{"compound": "perovskite-structured BaSnO3", "system": "(110) epitaxial film at a biaxial misfit strain of 0%, C2/m phase, pseudocubic axes chosen so that a ≤ b", "method": "DFT (LDA)", "remark": "the same calculation in r2SCAN+rVV10 missed its lab check; its symmetry isn't settled; r2SCAN+rVV10 missed a lab check of how strain shifts anatase's soft mode", "frequency of the soft mode polarized along a [cm-1]": 130, "soft-mode frequency ω_s in the b direction [cm-1]": 131, "soft-mode wavenumber along c [cm-1]": 130, "relative weight of the soft mode in the phonon part of the permittivity (E ∥ a)": 0.31, "Δε_soft/ε_ion along b": 0.29, "proportion of the ionic dielectric response along c arising from the soft phonon": 0.37}
{"compound": "adsorbate-free Mo(110)", "system": "surface Mo atom (bonded to 10 Mo, and to O of the adsorbate; level with the adsorbate-free surface's top heavy atom; one of 3 alike) beside intact adsorbed tBuCOOH, adsorbate coverage of 0.89 per nm²", "method": "r2SCAN on r2SCAN+rVV10 geometries", "Bader effective charge of molybdenum in the ground state [e]": 0.20, "QTAIM charge of Mo in the presence of the core hole, including the hole's charge [e]": -0.23, "initial-state ΔBE(Mo 3d5/2) range across like atoms (max − min) [eV]": 0.09}
{"compound": "3C-GaP", "system": "Tc on Ga's site, net spin 0 μB at charge 0 and 1 μB at charge -1", "method": "DFT-HSE06", "configuration coordinate displacement ΔQ for the 0/-1 transition [amu^½ Å]": 2.02, "ΔR_max between charge states 0 and -1 [Å]": 0.14}
{"compound": "the reaction Al(CH3)2ClI* → Al(CH3)2Cl* + I* on Al-terminated Al3Ta(110)", "method": "RPBE//rev-vdW-DF2", "remark": "an earlier saddle may be higher; only an estimate, as no saddle converged", "E_a from the adsorbed reactant [eV]": 0.39}
{"compound": "gaseous SnH2(NH3)", "system": "name: amminedihydridotin", "method": "ωB97M-V//ωB97X-D3(BJ)", "change in cation energy upon geometry optimization from the neutral structure [eV]": -0.50}
{"compound": "porous organosilicate glass (SiCOH) with two methyl groups to three Si (modelled as Si27C18O45H54)", "system": "reaction Si-O + H2O → Si-OH + H-O of one molecule with one Si-O bond, at one 1.61 Å bond picked for a low transition state, with the attacked Si bonded to 4 O, and the leaving O to 2 Si at an angle of 133° to the bond", "method": "transition-state theory on r2SCAN+rVV10", "remark": "not checked against measurements; the glass is a bond-switching model; no tunnelling or back reaction", "log10 prefactor (s⁻¹, incl. ZPE term, 900 °C)": 10.9}
{"compound": "gas-phase dissociative ionization e⁻ + PMe2(NHMe) → PMe2 + NHMe⁺ (rearranged) + 2 e⁻", "method": "CCSD(T)//ωB97X-D3(BJ)", "remark": "not checked against measurements", "E_th (thermochemical, 0 K) [eV]": 9.17}
{"compound": "P/N co-substituted anatase TiO2 with 2 P on the Ti sublattice and 2 N on the O sublattice per 8 f.u.", "system": "relaxed to zero stress, lowest-energy configuration sampled", "method": "r2SCAN+rVV10", "remark": "this method missed its lab check; the rutile cell is partly reconstructed; these methods wrongly put other TiO2 phases below rutile", "ΔE vs. rutile [meV per formula unit]": -65.6}